Ga3Ti2Hf3 (P6_3/mcm), (0001) in-plane biaxial strain of +1.6% / r²SCAN / net magnetization: 0.21 μB per atom
Ge3S4Se2, freestanding sheet, lattice parameters set to Sn3S4Se2 values / GLLB-SC / calculated lowest direct band-gap energy E_dir: 1.116 eV
Sn2In4Au3 (P-3m1) / r²SCAN / density of states N(E) averaged over approximately EF ± 0.2 eV: 0.329 states/eV per atom
GaInAsSb (I-4m2) / PET-OMat-S (machine-learned potential) / formation energy from the elements: -0.16 eV/atom
Nb2InScS4Se4, freestanding sheet, biaxial strain ε∥ = +2% / rVV10 / elastic strain energy: 4.812 meV/atom / mean in-plane stress (σxx + σyy)/2 (negative in compression): 1.004 N/m
MgPb2ZnTe4 (Pm), at 3 GPa / PBEsol / D_calc: 7.741 g/cm^3 / mean nearest-neighbour (NN) spacing: 2.926 angstrom / average Pb-site bond length (4 nearest neighbors): 3.152 angstrom
K2CuMnF6 (P4mm) / PBE+U / largest single-site spin moment (m_max): 4.600 Bohr magnetons
Si2CGe (I-42d) / r²SCAN / electron effective mass: 0.25 mₑ
barium titanate (Amm2), +1.5% strain along the [001] axis, no transverse cell relaxation / HSE06 / calculated Eg: 3.60 eV; vs expt.: unstrained BaTiO3 (perovskite): band gap = 3.4 eV (thermal gap (electron-hole ionisation enthalpy), extrapolated to 0 K)
Pb2SiN2Cl2 (C2/m), pressurized to 4 GPa / LDA / calculated Eg: 2.09 eV
NiMnB2P2 (Pm), (010) in-plane biaxial strain of -2.4% / PBEsol / longest P–X distance (X = first-shell neighbor): 2.381 angstrom / strain component in the direction normal to (010): 2.461 %
NaKO (F-43m), pressurized to 20 GPa / PET-OMAD-S (machine-learned potential) / volume: 13.5 Å³/atom
SnO2 (R32) / PBE / bulk modulus B: 23 GPa; vs expt.: SnO2 (cassiterite, P42/mnm): bulk modulus = 218 GPa (isothermal)
rock-salt silicon carbide / SevenNet-l3i5 (machine-learned potential) / formation energy from the elements: 0.48 eV/atom; vs expt.: SiC (β, cubic, F-43m): formation enthalpy = -65.3 kJ/mol (298 K)
V3NbC2N2 (Pmm2) / r²SCAN / density of states N(E) averaged over approximately EF ± 0.2 eV: 0.699 states/eV per atom
InZnNiSb (P3m1), (0001) in-plane biaxial strain of +1.5% / PBE / a-axis lattice constant: 4.306 angstrom / c-axis length: 5.039 angstrom / D_calc: 7.402 g/cm^3 / mean nearest-neighbour (NN) spacing: 2.605 angstrom / minimum first-shell distance around In: 2.701 angstrom / longest In–X distance (X = first-shell neighbor): 2.885 angstrom
MgBaSe2 (R-3m), pressurized to 6 GPa / PBE / volume: 25.5 Å³/atom
AlSrLi3Te4 (P-43m), (001) in-plane biaxial strain of -1% / PBE / electron effective mass: 0.31 mₑ
Al2InScO6 (R3) / SevenNet-0 (machine-learned potential) (remark: without LO-TO splitting) / maximum zone-center phonon frequency (no LO-TO splitting): 666 cm-1
PtNbSe4 (P2/m) / LDA (remark: doubtful: it includes the strain energy of another functional's geometry) / formation energy from the elements: -0.43 eV/atom
Cu2Pt (C2/m) / PBE / a-axis lattice constant: 8.225 angstrom / lattice constant b: 3.833 angstrom / c-axis length: 5.272 angstrom / D_calc: 13.40 g/cm^3 / mean nearest-neighbour (NN) spacing: 2.604 angstrom / conventional unit cell angle β: 106.1 deg
gold(I) iodide (P4_2/ncm), +4.5% biaxial strain parallel to (001), zero out-of-plane strain / LDA / elastic strain energy: 16.85 meV/atom / avg. in-plane stress (+ = tension): 1.724 GPa
MnW (Cmmm), +3.38% shear deformation between [100] and [001] / PBE / net magnetization: 0.66 μB per atom
ordered In0.25Ga0.75Se (P3m1) / PBE+D3 / formation energy from the elements: -0.57 eV/atom